Calculated properties

Crystal  Space group  Case  Functional  Remark  Result
Hf2VC3  I4/mmm  -  SevenNet-0 (machine-learned potential)  without LO-TO splitting  highest zone-center phonon 702 cm⁻¹
VCr  -  (010)-oriented film, ~10 Å thick ({110} of the parent cubic lattice)  PBEsol  -  lattice constant a 2.877 Å; lattice constant b 4.000 Å; mean distance to the nearest neighbour 2.447 Å; height between the outermost atoms 8.336 Å
silica  P2_1/c  boron dopant on a silicon site (BSi) (site 3 of 4), 1 out of 16  PBEsol  -  substitution energy 4.2 eV
Ca2MgZn4Ge3  P-4m2  indium dopant on a magnesium site (InMg), 1 out of 4  PBEsol  -  density of states within about 0.4 eV of the Fermi level 0.211 states/eV per atom
SrH12O6Cl2  P321  selenium dopant on a chlorine site (SeCl), 1 out of 4  r2SCAN+D3(BJ)  -  substitution energy 3.2 eV
yttrium oxyorthogermanate  C2/c  silicon dopant on an oxygen site (SiO) (site 5 of 5), 1 out of 20  SevenNet-0 (machine-learned potential)  -  substitution energy 6.8 eV
Ti4CrPd3(110) slab  P4/mmm  10.3 Å slab  r2SCAN  doubtful  work function 4.2 eV
CaZn2AlSi(100) slab  I-4m2  8.0 Å slab  HSE06  -  work function 4.0 eV
BaMg2Au(001) slab  Cmcm  16.8 Å slab  r2SCAN  -  surface energy 0.7 J/m²
Ti3Sn2N5(100) slab  C2/m  15.0 Å slab  PBEsol  -  mean distance to the nearest neighbour 2.008 Å; distance between the film's outermost nuclei 16.37 Å; shortest distance between two atoms 1.871 Å
Cu2CdSiS3Se(010) slab  Cm  15.5 Å slab  r2SCAN-L  -  electron affinity 4.2 eV
HfPtPd2(001) slab  Cmcm  6.9 Å slab  HSE06  -  theoretical band gap 0.0 eV
Y4Ga2O  I4/mmm  neutral Y-on-Ga antisite, 35-atom cell  SG4  -  density of states within about 0.4 eV of the Fermi level 0.677 states/eV per atom
Ti2IrSi2(100) slab  P4/mbm  6.1 Å slab  SevenNet-0 (machine-learned potential)  -  surface energy 1.8 J/m²
Y6Se2S3  P-1  neutral Se-on-Y antisite (next to 3 S and 3 Se), 33-atom cell  PBEsol  doubtful: it relaxed to a cell whose proportions differ from the given one's by over 8%  density of states within about 0.4 eV of the Fermi level 0.580 states/eV per atom
B4PAs2Sb(11-20) slab  R3m  6.8 Å slab  r2SCAN  -  electron affinity 4.7 eV
Fe2Pd8Al(100) slab  C2/m  6.6 Å slab  PBEsol+DMFT  -  largest lasting moment of a d shell in the paramagnet 3.115 μB; largest instantaneous moment of a d shell 3.193 μB
Y2Sc3InN6  P2/m  neutral nitrogen vacancy (VN) (next to 2 Sc and 4 Y), 24-atom simulation cell, with respect to the elemental phases  HSE06  doubtful: it includes the strain energy of another functional's geometry  formation energy 4.1 eV
RuZnO4  P2/c  -  PBEsol+DMFT  -  theoretical band gap 0.0 eV
Li4SSe  P4/mmm  chlorine dopant on a sulfur site (ClS), 1 out of 4  SevenNet-0 (machine-learned potential)  -  substitution energy -0.1 eV
ZrSnS2Se2  C2/m  free-standing 2D crystal, 1 monolayer  r2SCAN-L  doubtful: it includes the strain energy of another functional's geometry  formation energy -1.0 eV per atom
Zr3Ti2S10  P-1  nitrogen dopant on a sulfur site (NS) (site 3 of 5), 1 out of 20  HSE06+D3(BJ)  -  theoretical widest gap near the Fermi level 1.100 eV; theoretical gap between filled and empty levels 0.000 eV
AuCu2In4(100) slab  C2/m  3.6 Å slab  r2SCAN  -  mean distance to the nearest neighbour 2.625 Å; distance between the film's outermost nuclei 2.932 Å; shortest distance between two atoms 2.606 Å
HfSe(100) slab  I4_1md  5.3 Å slab  PBEsol  -  surface energy 1.6 J/m²
YCu11Zn  P-1  neutral interstitial boron (B_i), 26-atom simulation cell, with respect to the elemental phases  r2SCAN+SOC  doubtful: it includes the strain energy of another functional's geometry  formation energy 1.2 eV
MgScNi  P-62m  -  PBEsol  -  formation energy -0.2 eV per atom
Au2Cu4MgZn  C222  -  LDA  doubtful: it includes the strain energy of another functional's geometry  energy of mixing from AuCu2Zn and AuCu2Mg in the I-4m2 structure 4.958 meV/atom
Pt2CuIn4(11-20) slab  R-3m  6.4 Å slab  r2SCAN+SOC  -  work function 4.4 eV
YScIn6  P4/mmm  lead dopant on an indium site (PbIn) (next to 8 In and 4 Y), 1 out of 24  r2SCAN  -  substitution energy 0.3 eV
AuCuSi(110) slab  F-43m  6.1 Å slab  HSE06  -  work function 4.6 eV
Ag12Ga3Sn  P4/mmm  neutral silver vacancy (VAg) (site 2 of 5), 32-atom supercell  HSE06  doubtful  density of states within about 0.4 eV of the Fermi level 0.317 states/eV per atom
MgHgS2(010) slab  Pna2_1  4.1 Å slab  HSE12s  -  electron affinity 3.5 eV